First-principles data

r²SCAN run on NiGe in F-43m finished: electronic DOS in a window of about ±0.2 eV centered on the Fermi energy = 0.511 states/eV per atom, average Fermi velocity = 8.126 10⁵ m/s, relative energy E_rel (reference: P213 structure) = 437.2 meV atom⁻¹
GGA-PBEsol run on MnCr4Al in F-43m, on the lattice of WCr4Al finished: electronic DOS in a window of about ±0.2 eV centered on the Fermi energy = 0.842 states/eV per atom, spin polarisation of the electronic states near the Fermi level = 30.68 %, maximum atom-resolved spin moment = 2.077 μB
HSE run on Si in Pm-3n (remark: doubtful: the k-mesh, or the interpolation on it, may be too coarse) finished: electronic DOS in a window of about ±0.2 eV centered on the Fermi energy = 0.328 states/eV per atom
r²SCAN run on YMn2C2 in I4/mmm, in the unit cell of YMn2B2 finished: electronic DOS in a window of about ±0.2 eV centered on the Fermi energy = 0.599 states/eV per atom, spin polarisation of the electronic states near the Fermi level = -42.35 %, maximum atom-resolved spin moment = 1.419 μB
r²SCAN run on MgHf2C in R3m finished: electronic DOS in a window of about ±0.2 eV centered on the Fermi energy = 0.571 states/eV per atom, average Fermi velocity = 3.760 10⁵ m/s, arithmetic mean of the Voigt and Reuss shear moduli = 35.98 GPa, E_Hill = 96.78 GPa, C11 = 234.4 GPa, C12 = 81.00 GPa
SCAN+rVV10 run on YNi4Cd in F-43m finished: electronic DOS in a window of about ±0.2 eV centered on the Fermi energy = 0.647 states/eV per atom
r²SCAN run on TiRu2MoN4 in P3m1 finished: electronic DOS in a window of about ±0.2 eV centered on the Fermi energy = 0.675 states/eV per atom
GGA-PBEsol run on RhLiZnGa in Pm, under uniaxial strain of +1.5% in the [001] direction finished: electronic DOS in a window of about ±0.2 eV centered on the Fermi energy = 0.284 states/eV per atom, strain energy = 1.162 meV atom⁻¹, tension-positive uniaxial stress = 2.011 GPa
r2SCAN+SOC run on TaWMo4CuIr in Pmm2 (remark: doubtful: the average over energy may be far from the value at the Fermi level itself, and can even change the other way) finished: electronic DOS in a window of about ±0.2 eV centered on the Fermi energy = 1.031 states/eV per atom
HSE run on C11b Cr2Al in I4/mmm finished: electronic DOS in a window of about ±0.2 eV centered on the Fermi energy = 0.456 states/eV per atom, average Fermi velocity = 5.011 10⁵ m/s
HSE run on L12 Pt3Sn in Pm-3m, +2% uniaxial strain along [111] finished: electronic DOS in a window of about ±0.2 eV centered on the Fermi energy = 0.220 states/eV per atom, average Fermi velocity = 3.814 10⁵ m/s, strain energy = 4.749 meV atom⁻¹, tension-positive uniaxial stress = 4.646 GPa
MS0 run on Ni7AlGe2 in I4/mmm, under biaxial strain of -0.75% in the (001) plane finished: electronic DOS in a window of about ±0.2 eV centered on the Fermi energy = 0.609 states/eV per atom
LDA run on La4PTe2O in P2/m finished: electronic DOS in a window of about ±0.2 eV centered on the Fermi energy = 0.472 states/eV per atom
GGA-PBEsol run on AgVS2 in R3m finished: electronic DOS in a window of about ±0.2 eV centered on the Fermi energy = 0.489 states/eV per atom, average Fermi velocity = 3.521 10⁵ m/s
r²SCAN run on NbSn in R-3m finished: electronic DOS in a window of about ±0.2 eV centered on the Fermi energy = 0.728 states/eV per atom, average Fermi velocity = 5.291 10⁵ m/s, relative energy E_rel (reference: I4/mmm structure) = 175.0 meV atom⁻¹
LDA run on Hf2FeIr3 in Cmmm, under uniaxial strain of +1.5% in the [001] direction finished: electronic DOS in a window of about ±0.2 eV centered on the Fermi energy = 0.824 states/eV per atom, spin polarisation of the electronic states near the Fermi level = -32.26 %, maximum atom-resolved spin moment = 1.605 μB
r²SCAN run on VNi7 in Fm-3m, under biaxial strain of +3% in the (001) plane (remark: doubtful) finished: electronic DOS in a window of about ±0.2 eV centered on the Fermi energy = 0.939 states/eV per atom, spin polarisation of the electronic states near the Fermi level = -74.71 %, maximum atom-resolved spin moment = 0.994 μB
AM05 run on La2Mn3ZnSi4 in P-4m2, nonmagnetic calculation finished: electronic DOS in a window of about ±0.2 eV centered on the Fermi energy = 1.141 states/eV per atom
HSE run on LuNiC2 in P4/nmm finished: electronic DOS in a window of about ±0.2 eV centered on the Fermi energy = 0.291 states/eV per atom
rMS-RPBEl run on SnPbAs2 in R3m finished: electronic DOS in a window of about ±0.2 eV centered on the Fermi energy = 0.454 states/eV per atom, average Fermi velocity = 7.896 10⁵ m/s
PBEsol+SOC run on MnBPb in P21/m finished: electronic DOS in a window of about ±0.2 eV centered on the Fermi energy = 0.764 states/eV per atom, maximum atom-resolved spin moment = 3.154 μB, largest orbital moment magnitude on any atom = 0.034 μB
GGA-PBEsol run on RuNiPt6 in I4/mmm finished: electronic DOS in a window of about ±0.2 eV centered on the Fermi energy = 1.527 states/eV per atom
GGA-PBEsol run on InPt5Pd2 in I4/mmm finished: electronic DOS in a window of about ±0.2 eV centered on the Fermi energy = 1.130 states/eV per atom
LDA run on PdNb2S6 in C2/m finished: electronic DOS in a window of about ±0.2 eV centered on the Fermi energy = 0.174 states/eV per atom